Computed values

Crystal, Symmetry, Theory, a-axis lattice constant [Å], Unit-cell edge length b [Å], Cell length c [Å], ρ [g cm⁻³], Mean nearest-neighbor separation [Å], β (conventional cell) [degrees]
Al2B2N3P, Cm, DFT-PBE, 11.14, 3.055, 5.225, 3.104, 1.703, 116.7